First-principles data

porous organosilicate glass (SiCOH) with two methyl groups to three Si (modelled as Si27C18O45H54), one N2 molecule, at one cell's bottleneck, centred 2.87 Å from the nearest atom of the undisturbed glass, closest contact N to H 2.90 Å by r2SCAN+rVV10 (remark: not checked against measurements; the glass is a bond-switching model; a lower path may be missing; the top is approximate, as no saddle converged) -> barrier to permeation (highest point of the easiest path through the glass, relative to the free gas) -0.12 eV, barrier to diffusion (highest point of the easiest path through the glass, relative to the lowest site) 0.06 eV, zero-point correction to the barrier to permeation 0.01 eV
hydrogenated amorphous SiCN with 39 atomic percent hydrogen (simulated as Si36N22C28H54), one H2 molecule, at one cell's bottleneck, in a ring of 12 Si, 5 C and 7 N atoms, centred 1.75 Å from the nearest atom of the undisturbed glass, closest contact H to H 1.87 Å by r2SCAN on r2SCAN+rVV10 geometries (remark: not checked against measurements; the glass is a bond-switching model) -> barrier to permeation (highest point of the easiest path through the glass, relative to the free gas) 0.73 eV, barrier to diffusion (highest point of the easiest path through the glass, relative to the lowest site) 0.77 eV
amorphous Si42C10O64 cell representing H-free SiOC with 9 at.% C, one H2 molecule, at one cell's bottleneck, in a ring of 6 Si, 1 C and 5 O atoms, centred 1.72 Å from the nearest atom of the undisturbed glass, closest contact H to O 2.18 Å by r2SCAN+rVV10 (remark: not checked against measurements; the glass is a bond-switching model) -> barrier to permeation (highest point of the easiest path through the glass, relative to the free gas) 1.00 eV, barrier to diffusion (highest point of the easiest path through the glass, relative to the lowest site) 1.14 eV, zero-point correction to the barrier to permeation 0.15 eV
silicon (amorphous, hydrogenated, 10 at.% H, cell formula H12Si108), one NH3 molecule, at one cell's bottleneck, in a ring of 10 Si atoms, centred 1.32 Å from the nearest atom of the undisturbed glass, closest contact H to H 1.62 Å by PBE0-D3(BJ) on r2SCAN+rVV10 geometries (remark: not checked against measurements; a learned potential made the glass; for the intact gas, which may also react with the glass; a lower path may be missing) -> barrier to permeation (highest point of the easiest path through the glass, relative to the free gas) 3.12 eV, barrier to diffusion (highest point of the easiest path through the glass, relative to the lowest site) 4.38 eV
Si28B6P4O75 glass (a borophosphosilicate with Si, B and P in the atomic proportions 14:3:2), one N2 molecule, at one cell's bottleneck, in a ring of 5 Si, 1 B, 1 P and 7 O atoms, centred 2.26 Å from the nearest atom of the undisturbed glass, closest contact N to B 2.54 Å by PBE0-D3(BJ) on r2SCAN+rVV10 geometries (remark: not checked against measurements; the glass is a bond-switching model) -> barrier to permeation (highest point of the easiest path through the glass, relative to the free gas) 0.80 eV, barrier to diffusion (highest point of the easiest path through the glass, relative to the lowest site) 1.01 eV
amorphous Al2SiO5, one H2 molecule, at one cell's bottleneck, in a ring of 3 Al, 3 Si and 6 O atoms, centred 1.82 Å from the nearest atom of the undisturbed glass, closest contact H to O 2.24 Å by r2SCAN+rVV10 (remark: not checked against measurements; a learned potential made the glass; bonds of the glass change) -> barrier to permeation (highest point of the easiest path through the glass, relative to the free gas) 1.09 eV, barrier to diffusion (highest point of the easiest path through the glass, relative to the lowest site) 1.29 eV, zero-point correction to the barrier to permeation 0.16 eV
amorphous SiBCN with 8% H (modelled as Si28B24N54C8H10), one NH3 molecule, at one cell's bottleneck, in a ring of 3 Si, 4 B, 1 C and 6 N atoms, centred 1.67 Å from the nearest atom of the undisturbed glass, closest contact H to N 1.84 Å by rev-vdW-DF2 on r2SCAN+rVV10 geometries (remark: not checked against measurements; the glass is a bond-switching model; for the intact gas, which may also react with the glass; a lower path may be missing) -> barrier to permeation (highest point of the easiest path through the glass, relative to the free gas) 1.75 eV, barrier to diffusion (highest point of the easiest path through the glass, relative to the lowest site) 2.69 eV
glassy SiO2, one Xe atom, at one cell's bottleneck, in a ring of 9 Si and 9 O atoms, centred 2.21 Å from the nearest atom of the undisturbed glass, closest contact Xe to O 2.81 Å by PBE0-D3(BJ) on r2SCAN+rVV10 geometries (remark: not checked against measurements; a learned potential made the glass) -> barrier to permeation (highest point of the easiest path through the glass, relative to the free gas) 2.31 eV, barrier to diffusion (highest point of the easiest path through the glass, relative to the lowest site) 2.80 eV
carbon-bridged OSG (SiCOH) with bridging CH2:O = 1:3 (model Si32C16O48H32), one H2 molecule, at one cell's bottleneck, in a ring of 7 Si and 7 O atoms, centred 2.48 Å from the nearest atom of the undisturbed glass, closest contact H to O 2.25 Å by PBE0-D3(BJ) on r2SCAN+rVV10 geometries (remark: not checked against measurements; the glass is a bond-switching model) -> barrier to permeation (highest point of the easiest path through the glass, relative to the free gas) 0.09 eV, barrier to diffusion (highest point of the easiest path through the glass, relative to the lowest site) 0.23 eV
a-C:H with 36 at.% H (modeled as C96H54), one Xe atom, at one cell's bottleneck, centred 1.63 Å from the nearest atom of the undisturbed glass, closest contact Xe to H 2.22 Å by r2SCAN+rVV10 (remark: not checked against measurements; the glass is a bond-switching model) -> barrier to permeation (highest point of the easiest path through the glass, relative to the free gas) 3.67 eV, barrier to diffusion (highest point of the easiest path through the glass, relative to the lowest site) 4.13 eV, zero-point correction to the barrier to permeation 0.02 eV
glassy Si4O5N2, one H2O molecule, at one cell's bottleneck, in a ring of 6 Si, 1 N and 5 O atoms, centred 1.91 Å from the nearest atom of the undisturbed glass, closest contact H to O 1.88 Å by r2SCAN+rVV10 (remark: not checked against measurements; a learned potential made the glass; for the intact gas, which may also react with the glass) -> barrier to permeation (highest point of the easiest path through the glass, relative to the free gas) 0.66 eV, barrier to diffusion (highest point of the easiest path through the glass, relative to the lowest site) 1.30 eV, zero-point correction to the barrier to permeation 0.13 eV
F-doped silicon oxide (SiOF) with 7 at.% F (amorphous Si36F8O68 model), one Ar atom by r2SCAN+rVV10 (remark: not checked against measurements; the glass is a bond-switching model) -> barrier to permeation (highest point of the easiest path through the glass, relative to the free gas, median over 5 cells) 0.64 eV, barrier to permeation with zero-point energy (highest point of the easiest path through the glass, relative to the free gas, median over 5 cells) 0.66 eV, barrier to diffusion (highest point of the easiest path through the glass, relative to the lowest site, median over 5 cells) 0.90 eV, barrier to diffusion with zero-point energy (highest point of the easiest path through the glass, relative to the lowest site, median over 5 cells) 0.91 eV
organosilicate glass (SiCOH) with CH3/Si = 1 (Si22C22O33H66 model), one HCl molecule, at one cell's bottleneck, centred 1.66 Å from the nearest atom of the undisturbed glass, closest contact H to H 1.85 Å by rev-vdW-DF2 on r2SCAN+rVV10 geometries (remark: not checked against measurements; the glass is a bond-switching model; a lower path may be missing) -> barrier to permeation (highest point of the easiest path through the glass, relative to the free gas) 0.13 eV, barrier to diffusion (highest point of the easiest path through the glass, relative to the lowest site) 0.59 eV
glassy Si3N4, one H2 molecule, at one cell's bottleneck, in a ring of 5 Si and 5 N atoms, centred 1.87 Å from the nearest atom of the undisturbed glass, closest contact H to N 1.94 Å by r2SCAN+rVV10 (remark: not checked against measurements; a learned potential made the glass; for the intact gas, which may also react with the glass) -> barrier to permeation (highest point of the easiest path through the glass, relative to the free gas) 1.94 eV, barrier to diffusion (highest point of the easiest path through the glass, relative to the lowest site) 1.95 eV, zero-point correction to the barrier to permeation 0.21 eV
organosilicate glass (SiCOH) with one methyl group to three Si (modelled as Si30C10O55H30), one CH4 molecule, at one cell's bottleneck, centred 1.74 Å from the nearest atom of the undisturbed glass, closest contact H to H 2.02 Å by r2SCAN+rVV10 (remark: not checked against measurements; the glass is a bond-switching model) -> barrier to permeation (highest point of the easiest path through the glass, relative to the free gas) 0.07 eV, barrier to diffusion (highest point of the easiest path through the glass, relative to the lowest site) 0.35 eV, zero-point correction to the barrier to permeation 0.06 eV
amorphous hydrogenated silicon carbide (a-SiC:H) containing 42 at.% hydrogen (Si40C44H60 model), one triplet O2 molecule, at one cell's bottleneck, in a ring of 9 Si and 9 C atoms, centred 1.55 Å from the nearest atom of the undisturbed glass, closest contact O to H 1.79 Å by PBE0-D3(BJ) on r2SCAN+rVV10 geometries (remark: not checked against measurements; the glass is a bond-switching model; the search can miss sites where the gas takes an electron or reacts) -> barrier to permeation (highest point of the easiest path through the glass, relative to the free gas) 1.67 eV, barrier to diffusion (highest point of the easiest path through the glass, relative to the lowest site) 1.92 eV
amorphous ZrSiO4, one He atom by rev-vdW-DF2 on r2SCAN+rVV10 geometries (remark: the same calculation in r2SCAN+rVV10 missed its lab check on average over such films; a learned potential made the glass) -> barrier to permeation (highest point of the easiest path through the glass, relative to the free gas, median over 5 cells) 0.77 eV, barrier to diffusion (highest point of the easiest path through the glass, relative to the lowest site, median over 5 cells) 0.75 eV
hydrogenated amorphous silicon nitride (SiN:H) with 20% H (modelled as Si44N62H26), one H2 molecule, at one cell's bottleneck, in a ring of 10 Si and 10 N atoms, centred 1.52 Å from the nearest atom of the undisturbed glass, closest contact H to H 1.73 Å by PBE0-D3(BJ) on r2SCAN+rVV10 geometries (remark: not checked against measurements; the glass is a bond-switching model) -> barrier to permeation (highest point of the easiest path through the glass, relative to the free gas) 0.49 eV, barrier to diffusion (highest point of the easiest path through the glass, relative to the lowest site) 0.62 eV
glassy Al3O3N, one He atom by r2SCAN on r2SCAN+rVV10 geometries (remark: not checked against measurements; a learned potential made the glass) -> barrier to permeation (highest point of the easiest path through the glass, relative to the free gas, median over 5 cells) 1.93 eV, barrier to diffusion (highest point of the easiest path through the glass, relative to the lowest site, median over 5 cells) 1.58 eV
amorphous Si44O66 cell representing SiOₓ at x = 1.5, one H2O molecule, at one cell's bottleneck, in a ring of 7 Si and 5 O atoms, centred 2.29 Å from the nearest atom of the undisturbed glass, closest contact H to O 1.67 Å by r2SCAN+rVV10 (remark: not checked against measurements; the glass is a bond-switching model) -> barrier to permeation (highest point of the easiest path through the glass, relative to the free gas) 0.22 eV, barrier to diffusion (highest point of the easiest path through the glass, relative to the lowest site) 0.89 eV, zero-point correction to the barrier to permeation 0.11 eV
amorphous SiOCN containing 11 atomic percent hydrogen (modeled as Si40O40N18C10H14), one Xe atom, at one cell's bottleneck, in a ring of 9 Si, 6 N and 3 O atoms, centred 1.75 Å from the nearest atom of the undisturbed glass, closest contact Xe to H 2.48 Å by r2SCAN on r2SCAN+rVV10 geometries (remark: not checked against measurements; the glass is a bond-switching model) -> barrier to permeation (highest point of the easiest path through the glass, relative to the free gas) 2.78 eV, barrier to diffusion (highest point of the easiest path through the glass, relative to the lowest site) 2.79 eV
amorphous SiO2 with one OH group to six Si (modelled as Si36O75H6), one CO molecule by r2SCAN+rVV10 (remark: not checked against measurements; the glass is a bond-switching model; in some cells one of the path's saddles is unconfirmed, so the barrier may be too low, or what the saddle joins is unconfirmed, or the top is approximate, as no saddle converged) -> barrier to permeation (highest point of the easiest path through the glass, relative to the free gas, median over 5 cells) 0.59 eV, barrier to permeation with zero-point energy (highest point of the easiest path through the glass, relative to the free gas, median over 5 cells) 0.63 eV, barrier to diffusion (highest point of the easiest path through the glass, relative to the lowest site, median over 5 cells) 0.93 eV, barrier to diffusion with zero-point energy (highest point of the easiest path through the glass, relative to the lowest site, median over 5 cells) 0.93 eV
glassy HfSiO4, one He atom, at one cell's bottleneck, in a ring of 4 Hf, 2 Si and 6 O atoms, centred 2 Å from the nearest atom of the undisturbed glass, closest contact He to O 2.29 Å by rev-vdW-DF2 on r2SCAN+rVV10 geometries (remark: not checked against measurements; a learned potential made the glass) -> barrier to permeation (highest point of the easiest path through the glass, relative to the free gas) 0.34 eV, barrier to diffusion (highest point of the easiest path through the glass, relative to the lowest site) 0.40 eV
hydrogenated amorphous SiCN with 21 atomic percent hydrogen (simulated as Si46N32C26H28), one He atom, at one cell's bottleneck, in a ring of 9 Si, 5 C and 4 N atoms, centred 1.21 Å from the nearest atom of the undisturbed glass, closest contact He to H 1.74 Å by r2SCAN+rVV10 (remark: not checked against measurements; the glass is a bond-switching model; bonds of the glass change) -> barrier to permeation (highest point of the easiest path through the glass, relative to the free gas) 1.15 eV, barrier to diffusion (highest point of the easiest path through the glass, relative to the lowest site) 1.16 eV, zero-point correction to the barrier to permeation 0.06 eV